Relaxed structures from a DFT study of the aqueous equilibrium [Co(C4H4O6)(H2O)4]⁺ ⇌ [Co(C4H3O6)(H2O)3] + H2O + H⁺; ligand, in any protonation state: L-tartrate

They can include metastable forms and fragments. Learned potentials proposed many of the starting structures.

A dissolved species (4 C, 1 Co, 9 H and 9 O atoms, singlet), relaxed in B3LYP-D4 in a continuum of water:
23
pbc="F F F"
Co 0.714 -0.759 0.116
O -0.339 -0.885 -1.433
C -0.725 0.289 -1.854
O -1.415 0.452 -2.858
C -0.242 1.42 -0.939
O 0.948 1.01 -0.322
C -1.285 1.733 0.154
O -2.438 2.332 -0.394
C -1.661 0.516 1.015
O -0.803 -0.434 1.185
O -2.768 0.511 1.564
H -0.076 2.335 -1.532
H -0.776 2.427 0.852
O 0.496 -2.716 0.447
O 1.825 -0.632 1.734
O 2.343 -1.187 -0.888
H -3.174 2.146 0.216
H 1.008 -3.01 1.22
H -0.429 -2.936 0.653
H 2.657 -0.151 1.579
H 1.361 -0.135 2.431
H 2.575 -0.41 -1.428
H 2.206 -1.915 -1.52

A dissolved species (4 C, 1 Co, 11 H and 10 O atoms, singlet), relaxed in B3LYP-D4 in a continuum of water:
26
pbc="F F F"
Co 0.743 -0.862 0.175
O 1.196 0.946 0.013
C 0.512 1.897 -0.543
O 0.929 3.057 -0.565
C -0.836 1.523 -1.185
O -1.58 2.657 -1.557
C -1.645 0.568 -0.266
O -1.06 -0.686 -0.15
C -1.983 1.28 1.069
O -1.657 0.734 2.166
O -2.576 2.384 0.971
H -0.598 0.961 -2.103
H -2.618 0.426 -0.773
O 0.436 -2.795 0.38
O 2.673 -1.198 0.553
O 1.045 -1.143 -1.734
O 0.437 -0.649 2.044
H 0.449 -3.047 1.321
H 1.13 -0.097 2.445
H 3.236 -0.509 0.16
H 0.183 -1.275 -2.168
H -2.061 2.942 -0.749
H -0.465 -3.004 0.071
H 3.006 -2.044 0.205
H 1.562 -1.948 -1.919
H -0.454 -0.118 2.138

A dissolved species (4 C, 1 Co, 9 H and 9 O atoms, singlet), relaxed in B3LYP-D4 in a continuum of water:
23
pbc="F F F"
Co -0.024 -0.897 0.517
O 1.15 -0.992 -0.95
C 1.67 0.172 -1.23
O 2.468 0.351 -2.148
C 1.152 1.277 -0.303
O 0.804 0.691 0.922
C -0.093 1.968 -0.897
O 0.241 2.746 -2.024
C -1.237 0.996 -1.226
O -1.355 -0.097 -0.549
O -2.042 1.318 -2.106
H 1.935 2.04 -0.157
H -0.488 2.606 -0.082
O -0.831 -2.662 0.053
O 1.3 -1.853 1.609
O -1.195 -0.767 2.091
H -0.558 2.805 -2.578
H -1.15 -3.168 0.82
H -1.609 -2.539 -0.519
H 0.931 -2.179 2.448
H 1.994 -1.217 1.859
H -0.943 0.01 2.621
H -2.12 -0.609 1.83

A dissolved species (4 C, 1 Co, 9 H and 9 O atoms, singlet), relaxed in B3LYP-D4 in a continuum of water:
23
pbc="F F F"
Co -0.502 0.829 -0.131
O 1.256 1.136 0.464
C 2.064 0.176 0.11
O 3.263 0.169 0.382
C 1.34 -0.94 -0.652
O 0.234 -0.375 -1.304
C 0.846 -2.038 0.312
O 1.924 -2.772 0.848
C -0.062 -1.508 1.433
O -0.772 -0.45 1.229
O -0.119 -2.148 2.489
H 2.026 -1.401 -1.382
H 0.192 -2.691 -0.3
O -1.236 2.187 1.131
O -2.32 0.447 -0.787
O -0.253 2.266 -1.451
H 1.628 -3.129 1.705
H -1.762 1.763 1.831
H -1.823 2.846 0.723
H -2.851 1.236 -0.996
H -2.292 -0.079 -1.605
H -1.076 2.567 -1.875
H 0.294 1.909 -2.174

A dissolved species (4 C, 1 Co, 11 H and 10 O atoms, singlet), relaxed in B3LYP-D4 in a continuum of water:
26
pbc="F F F"
Co 0.945 0.839 -0.333
O 1.17 -0.448 0.993
C 0.371 -1.471 0.881
O 0.378 -2.406 1.68
C -0.569 -1.411 -0.324
O -0.381 -0.219 -1.037
C -2.061 -1.602 0.062
O -2.386 -2.979 0.088
C -2.487 -0.943 1.393
O -2.178 0.269 1.598
O -3.145 -1.658 2.182
H -0.312 -2.285 -0.954
H -2.632 -1.094 -0.736
O 0.67 2.166 -1.765
O 2.369 1.958 0.481
O 2.258 -0.085 -1.442
O -0.356 1.778 0.7
H 2.906 0.507 -1.865
H -1.109 1.144 1.011
H 3.083 1.424 0.872
H 1.486 2.492 -2.183
H -2.873 -3.105 0.927
H 1.796 -0.541 -2.168
H 0.207 2.955 -1.435
H 2.805 2.573 -0.133
H 0.047 2.142 1.506

A dissolved species (4 C, 1 Co, 9 H and 9 O atoms, singlet), relaxed in B3LYP-D4 in a continuum of water:
23
pbc="F F F"
Co 0.412 0.453 0.784
O -1.377 -0.034 1.104
C -1.733 -1.068 0.393
O -2.855 -1.568 0.447
C -0.608 -1.556 -0.526
O 0.617 -1.226 0.071
C -0.689 -0.877 -1.908
O -1.806 -1.332 -2.638
C -0.672 0.658 -1.84
O -0.071 1.243 -0.859
O -1.198 1.289 -2.763
H -0.688 -2.647 -0.668
H 0.254 -1.15 -2.423
O 0.134 2.234 1.635
O 2.286 0.909 0.374
O 0.88 -0.269 2.552
H 1.051 -1.222 2.44
H 2.861 1.05 1.147
H -0.02 2.913 0.954
H -2.04 -0.63 -3.271
H 0.887 2.557 2.159
H 1.686 0.097 2.957
H 2.69 0.175 -0.121

A dissolved species (4 C, 1 Co, 13 H and 11 O atoms, quintet), relaxed in B3LYP-D4 in a continuum of water:
29
pbc="F F F"
Co 0.984 0.877 -0.722
O 0.246 -0.665 0.4
C -0.073 -0.7 1.626
O 0.557 -0.141 2.554
C -1.362 -1.451 1.988
O -1.185 -2.217 3.174
C -1.862 -2.394 0.881
O -3.027 -2.946 1.082
C -2.117 -1.36 -0.549
O -1.717 -1.889 -1.584
O -2.683 -0.303 -0.279
H -2.136 -0.677 2.148
H -1.063 -3.063 0.505
O 2.854 -0.139 -0.957
O 1.564 2.496 -1.973
O -0.906 1.868 -0.469
O 1.731 1.781 1.062
O 0.334 -0.131 -2.494
H -0.649 -1.683 3.786
H 3.482 0.008 -0.231
H 3.35 0.051 -1.77
H 2.248 2.3 -2.634
H 1.872 3.293 -1.511
H -1.157 2.419 -1.227
H -1.615 1.191 -0.393
H 1.338 2.644 1.269
H 1.414 1.161 1.772
H -0.37 -0.786 -2.293
H -0.051 0.458 -3.163

A dissolved species (4 C, 1 Co, 9 H and 9 O atoms, quintet), relaxed in B3LYP-D4 in a continuum of water:
23
pbc="F F F"
Co 0.922 0.123 -0.036
O -0.194 -1.619 0.321
C -1.376 -1.967 0.508
O -1.873 -3.033 0.824
C -2.534 -0.678 0.322
O -3.541 -1.151 -0.347
C -1.913 0.64 -0.2
O -0.881 1.036 0.711
C -1.376 0.55 -1.643
O -0.103 0.489 -1.772
O -2.189 0.536 -2.579
H -2.694 -0.586 1.425
H -2.719 1.387 -0.182
O 1.786 -0.031 1.88
O 2.466 -0.979 -0.974
O 2.014 1.94 -0.261
H -0.827 2.005 0.741
H 2.748 -0.153 1.932
H 1.401 -0.712 2.455
H 3.169 -0.45 -1.386
H 2.923 -1.634 -0.421
H 1.808 2.428 -1.074
H 2.982 1.862 -0.243

A dissolved species (4 C, 1 Co, 9 H and 9 O atoms, quintet), relaxed in B3LYP-D4 in a continuum of water:
23
pbc="F F F"
Co -0.902 -0.69 0.918
O -0.115 -1.788 -0.694
C 0.911 -1.204 -1.181
O 1.445 -1.458 -2.275
C 1.445 -0.031 -0.333
O 0.836 -0.02 0.913
C 1.158 1.297 -1.081
O 1.872 1.425 -2.288
C -0.344 1.499 -1.312
O -1.215 1.084 -0.557
O -0.673 2.186 -2.386
H 2.542 -0.115 -0.243
H 1.467 2.12 -0.416
O -0.678 -2.327 2.195
O -2.658 -1.025 0.561
O -1.286 0.583 2.604
H -0.47 0.909 3.018
H -0.063 -3.002 1.86
H -3.111 -0.445 -0.072
H 1.865 0.558 -2.74
H -1.793 0.167 3.32
H 0.136 2.386 -2.904
H -0.369 -2.108 3.091

A dissolved species (4 C, 1 Co, 11 H and 10 O atoms, quintet), relaxed in B3LYP-D4 in a continuum of water:
26
pbc="F F F"
Co -1.194 -1.094 0.126
O 0.061 -0.325 1.503
C 0.232 0.95 1.582
O -0.639 1.768 1.915
C 1.605 1.456 1.136
O 1.894 2.729 1.663
C 1.7 1.484 -0.432
O 3.026 1.735 -0.831
C 1.159 0.182 -1.027
O -0.123 0.097 -1.125
O 1.949 -0.732 -1.311
H 2.373 0.757 1.496
H 1.079 2.32 -0.785
O -2.235 -1.646 -1.659
O -2.219 -2.199 1.115
O 0.278 -2.597 -0.224
O -2.532 0.534 0.346
H -0.072 -3.308 -0.786
H -1.756 -1.316 -2.439
H -2.621 1.05 -0.472
H -3.146 -2.341 0.857
H 3.516 0.895 -0.796
H 1.065 3.239 1.682
H 1 -2.173 -0.749
H -2.293 -2.608 -1.782
H -2.107 1.143 0.995

A dissolved species with 12 outer waters (4 C, 1 Co, 33 H and 21 O atoms, singlet), relaxed in B3LYP-D4 in a continuum of water:
59
pbc="F F F"
Co 0.083 0.083 0.002
O 1.017 -0.023 -1.66
C 1.539 1.116 -2.01
O 2.184 1.287 -3.045
C 1.24 2.235 -1.014
O 1.056 1.662 0.257
C -0.041 2.996 -1.411
O 0.159 3.743 -2.589
C -1.268 2.085 -1.537
O -1.344 1.015 -0.839
O -2.181 2.451 -2.298
H 2.078 2.95 -0.998
H -0.271 3.665 -0.559
O -0.931 -1.58 -0.266
O 1.484 -1.01 0.796
O -0.815 0.182 1.707
H -0.709 3.843 -3.017
H -0.552 -2.297 -0.868
H -1.881 -1.436 -0.527
H 1.11 -1.636 1.458
H 2.186 -0.449 1.242
H -0.479 0.813 2.399
H -1.805 0.311 1.633
O 2.6 1.074 4.386
H 2.629 0.208 4.82
H 1.64 1.272 4.272
O -0.061 -2.946 2.01
H -0.679 -2.526 1.374
H -0.487 -2.885 2.878
O 2.322 -2.346 -2.425
H 3.091 -2.509 -1.858
H 1.934 -1.501 -2.099
O 0.804 3.671 2.045
H 0.852 2.95 1.363
H 0.132 4.286 1.714
O 0.548 -5.206 0.543
H 0.306 -4.505 1.191
H -0.097 -5.915 0.682
O 3.194 0.773 1.694
H 3.025 0.918 2.656
H 2.539 1.337 1.218
O -4.067 0.521 -2.775
H -3.425 1.254 -2.597
H -4.944 0.927 -2.702
O 0.002 -3.596 -1.658
H 0.196 -4.238 -0.935
H 0.884 -3.285 -1.97
O 0.022 1.759 3.714
H -0.671 1.973 4.357
H 0.229 2.603 3.228
O -3.541 -1.2 -0.774
H -3.777 -0.604 -1.537
H -4.112 -1.979 -0.847
O 2.767 -0.834 -4.797
H 2.709 -1.551 -4.134
H 2.544 -0.045 -4.258
O -3.451 0.385 1.463
H -3.598 -0.22 0.695
H -3.918 -0.025 2.207
